Computed values

We ran AM05+U+SOC on TiRuO3 [R-3m] and found that its density of states within about 0.2 eV of the Fermi energy is 0.555 states/eV per atom, its max. atomic spin moment m_s is 0.069 μB and its highest atom-resolved orbital moment m_L in absolute value is 0.006 μB.
When FePt2Ni [P4/mmm] is calculated with LDA, the density of states within about 0.2 eV of the Fermi energy is 1.085 states/eV per atom, the average electron speed at the Fermi level is 2.833 10⁵ m/s, the spin polarisation of the electronic states near the Fermi level is -54.71 % and the max. atomic spin moment m_s is 2.936 μB.
When Ta3Zr2CN4 [P3m1] (in the Ta3Nb2CN4 lattice) is calculated with r²SCAN, the density of states within about 0.2 eV of the Fermi energy is 0.461 states/eV per atom.
When Zr3Te2 [I4/mmm] is calculated with MS-PBEl, the density of states within about 0.2 eV of the Fermi energy is 0.512 states/eV per atom.
When WNi7 [P-6m2] (uniaxial strain ∥ [1-100]: +3%) is calculated with r²SCAN, the density of states within about 0.2 eV of the Fermi energy is 0.934 states/eV per atom, the strain energy E_s is 7.772 meV/atom and the uniaxial stress σ (positive in tension) is 7.591 GPa.
When MnCoZn4 [Immm] (on the lattice of MnRuZn4) is calculated with PBEsol, the density of states within about 0.2 eV of the Fermi energy is 0.404 states/eV per atom, the spin polarisation of the electronic states near the Fermi level is -13.36 % and the max. atomic spin moment m_s is 3.433 μB.
When Pd5Cu4 [I4/mmm] (+2% equibiaxial strain in (100), other strain components zero) is calculated with PBEsol, the density of states within about 0.2 eV of the Fermi energy is 0.829 states/eV per atom, the strain energy E_s is 12.95 meV/atom and the mean biaxial stress (tension positive) is 7.399 GPa.
When hafnium indium carbide MAX phase is calculated with vdW-DF2, the density of states within about 0.2 eV of the Fermi energy is 0.255 states/eV per atom.
We ran HSE06 on Au5Ag4Sb [P3m1] (at 4 GPa) and found that its density of states within about 0.2 eV of the Fermi energy is 0.212 states/eV per atom.
When Al2B3N4As [Imm2] is calculated with rev-vdW-DF2, the density of states within about 0.2 eV of the Fermi energy is 0.099 states/eV per atom.
When Au2Bi3 [P63/mmc] is calculated with HISS, the density of states within about 0.2 eV of the Fermi energy is 0.389 states/eV per atom.
We ran r²SCAN on Ta5Mn4Ni [P4/mmm] ((001) in-plane biaxial strain of +3%) (remark: doubtful) and found that its density of states within about 0.2 eV of the Fermi energy is 0.569 states/eV per atom.
We ran LDA on Ta5Al [Cmmm] (uniaxial strain ∥ [010]: +0.75%) and found that its density of states within about 0.2 eV of the Fermi energy is 0.958 states/eV per atom.
We ran r2SCAN+SOC on Lu2IrCo [P4/mmm] and found that its density of states within about 0.2 eV of the Fermi energy is 0.374 states/eV per atom, its max. atomic spin moment m_s is 1.317 μB and its highest atom-resolved orbital moment m_L in absolute value is 0.037 μB.
When PdGe4 [Ccce] is calculated with PBEsol (remark: doubtful), the density of states within about 0.2 eV of the Fermi energy is 0.325 states/eV per atom.
When 1T-tantalum(IV) telluride [P-3m1] is calculated with vdW-DF3-opt2, the density of states within about 0.2 eV of the Fermi energy is 0.615 states/eV per atom and the average electron speed at the Fermi level is 4.997 10⁵ m/s.